First-principles data

According to DFT (r2SCAN), Ag3IrCl2F6 in C2/m, monoclinic has a states at Fermi level with spin-orbit coupling of 0.30 per eV per atom.
According to r²SCAN+U, CuHg2NiF8 in P-1, triclinic has a net moment of 0.00 μB per atom.
According to r²SCAN+rVV10, Cu6NbWTe8 in P-4m2, tetragonal has a resistivity times mean free path along worst axis of 95.2 ×10⁻¹⁶ Ω m² and a spin polarisation of current of 81 %.
At the DFT (r2SCAN) level, Y(OH)Se in P2_1/m, monoclinic shows an electrons per atom (filled shells, Y 4d) of 1.5, a band centre from the valence band top (filled shells, Y 4d) of -3.47 eV, an electrons per atom (filled shells, O 2p) of 5.0, a band centre from the valence band top (filled shells, O 2p) of -5.01 eV, an electrons per atom (filled shells, H 1s) of 0.3 and a band centre from the valence band top (filled shells, H 1s) of -7.47 eV.